| Formula | Symmetry | Theory | Result |
|---|---|---|---|
| rhombohedral perovskite BiAlO$_{3}$ | - | vdW-DF-C09 | volume per atom 11.0 Å³/atom |
| monoclinic Hf$_{2}$TiWN$_{4}$ | P2/m, #10 | MACE-MPA-0 (machine-learned potential) | incompressibility 272 GPa |